Computed values

1. orthorhombic GeS (space group Pnma): rev-vdW-DF2 D_calc 4.15 g/cc, decomposition energy ΔEd (compound minus competing phases) -81 meV/atom [observed: density 4.2 g/cm³ (orthorhombic, B16 type)]